Simulation summary

DFT-LDA predicts that the anatase polymorph of TiO2 with 2 Ga and 1 W incorporated substitutionally at Ti sites for every 8 formula units (clamped single-domain crystal at 0 K, lowest-energy atomic arrangement found, optimized at zero stress, space group Cm, referred to ideal anatase axes a ≤ b) (remark: the same calculation in r2SCAN+rVV10 missed its lab check) has an εr along b between E = −1 and +1 MV/cm of 36.0, a polarization change ΔP along b under a field of 1 MV/cm applied in the stiffer sense of 3.07 μC/cm2, a Wst (1 MV/cm, E ∥ b, stiffer sense) of 1.51 J/cm³, a ΔPb from 0 to 1 MV/cm (E ∥ b, softer sense) of 3.13 μC/cm2 and an energy storage density at 1 MV/cm along b, in the softer direction of 1.56 J/cm³.